Simulation summary

Task: estimate the r²SCAN result for SrGeAs2O8 (C2/m, No. 12).
Answer: volume 13.1 Å³ per atom

Q: What does LAK give for Al4GaP2As3 (I-4m2, No. 119) (uniaxial [110] strain of +1.5%)?
A: The volume is 22.6 Å³ per atom.

Q: What does PET-OMat-S (machine-learned potential) give for Au2NaCl3 (I4/mmm, No. 139) (remark: doubtful: it relaxed to a cell whose proportions differ from the given one's by over 8%)?
A: The volume is 29.1 Å³ per atom.

Task: estimate the optB88-vdW result for AuRhF4 (Cmmm) (remark: doubtful: it relaxed to a cell whose proportions differ from the given one's by over 8%).
Answer: volume 15.1 Å³ per atom